Calculated properties

WAg (Cmme) by GGA-PBEsol → calculated band gap 0.00 eV